PET-OMat-S (machine-learned potential) predicts that IrSiP (space group Pmn2$_1$, #31) (+1.5% equibiaxial strain in (010)) has a strain energy per atom of 6.578 meV per atom and a half-trace of the in-plane stress tensor (compression negative) of 4.440 GPa.
rev-vdW-DF2 predicts that Ag$_8$InSn$_2$ (space group C2/m, #12) (remark: doubtful: it includes the strain energy of another functional's geometry) has an enthalpy of formation of 0.00 eV atom⁻¹.
GW (G0W0@HSE06) predicts that B2In3N4P (space group I-4m2) has a calculated lowest direct bandgap of 0.871 eV.
r2SCAN+D3(BJ) gives WHf$_2$SSe$_5$ (space group Cm, #8) a volume per atom of 22.7 A^3/atom.
DFT-LDA predicts that ScVFe$_2$C (space group P4/mmm, #123) has an enthalpy of formation of -0.22 eV atom⁻¹.
DFT (PBEsol) gives Co4NiPt3 (space group Cm) a theoretical density of 14.73 g/cm³, a mean nearest-neighbour (NN) spacing of 2.435 Å, a lattice parameter a of 5.200 Å, a lattice parameter b of 7.961 Å, a lattice constant c of 4.982 Å and a conventional-cell β of 105.9 degrees.
PET-OMat-S (machine-learned potential) predicts that NiAuIn$_4$ (space group P4/mmm, #123) (remark: without LO-TO splitting) has a maximum zone-center phonon frequency (no LO-TO splitting) of 169 1/cm.
PET-MAD-S 1.6 (machine-learned potential) gives Sr2Ca2Mg2P2BiSb (space group Cm) an enthalpy of formation of -1.14 eV atom⁻¹.
HSE06+BSE gives NaSrGeNbO$_6$ (space group F$\bar{4}$3m, #216) (in the unit cell of NaSrSnNbO$_6$) a lowest direct exciton binding energy of 0.572 eV and an index of refraction n at a wavelength of 589 nm accounting for electron-hole attraction of 2.256.
DFT (PBEsol) predicts that Pd$_4$In$_2$SnSb (space group Pm, #6) has a volume per atom of 18.8 A^3/atom.
DFT (PBEsol) gives PuGe$_2$ (space group P6/mmm, #191) (remark: not the ground state) a net spin moment of 1.85 μ_B/atom.
DFT (r2SCAN) predicts that SrMg$_2$Au$_2$Sn$_2$ (space group R$\bar{3}$m, #166) has an enthalpy of formation of -0.56 eV atom⁻¹.
HSE06+D3(BJ) gives Hf$_2$VTe$_6$ (space group C2/m, #12) a D(E) averaged from about 0.2 eV below to about 0.2 eV above E$_F$ of 0.177 states/eV per atom, a spin polarization around the Fermi energy of 6.65 % and a largest single-site spin moment (m$_{max}$) of 1.963 μ_B.
PET-OMat-S (machine-learned potential) predicts that Hf$_3$PdCoAgAl$_3$ (space group P$\bar{6}$, #174) has a volume per atom of 17.2 A^3/atom.
DFT-LDA gives manganese hexafluorotitanate (MnTiF$_6$) (space group Fm$\bar{3}$m, #225) a net spin moment of 0.62 μ_B/atom.
SOGGA gives InPbSb (space group R3m, #160) (in the unit cell of InSnSb) a D(E) averaged from about 0.2 eV below to about 0.2 eV above E$_F$ of 0.464 states/eV per atom.
PBEsol+DMFT predicts that Ta$_2$VSiC$_4$ (space group P3m1, #156) has a maximum dynamically screened moment of a d shell in the paramagnetic state of 0.255 μ_B, a largest instantaneous d-shell moment m$_{inst}$ of 1.734 μ_B and a quasiparticle mass enhancement of 1.113.
optB86b-vdW predicts that LuCu$_6$S$_8$ (space group Fm$\bar{3}$m, #225) has a D(E) averaged from about 0.4 eV below to about 0.4 eV above E$_F$ of 0.355 states/eV per atom.
hybrid DFT (HSE06) gives HfZrVSe$_6$ (space group P3m1, #156) a net spin moment of 0.22 μ_B/atom.
rSCAN predicts that In3Al3P2As4 (space group P3m1) (+1.5% biaxial strain in the (0001) plane) has a calculated band gap of 0.99 eV.
DFT-LDA predicts that FeNi6Ge (space group P4/mmm) (-0.8% uniaxial strain along [001]) has a D(E) averaged from about 0.2 eV below to about 0.2 eV above E$_F$ of 0.787 states/eV per atom, a spin polarization around the Fermi energy of -33.33 % and a largest single-site spin moment (m$_{max}$) of 2.756 μ_B.
GFN1-xTB (tight binding) gives GeSi$_2$ (space group P$\bar{3}$m1, #164) (-2.4% equibiaxial strain in (0001)) a strain energy per atom of 14.95 meV per atom and a half-trace of the in-plane stress tensor (compression negative) of -4.404 GPa.
SCAN+rVV10 gives HT-TiPtGe a calculated band gap of 0.00 eV.
DFT (PBEsol) gives Ni$_5$Ag$_4$ (space group I4/mmm, #139) a net spin moment of 0.21 μ_B/atom.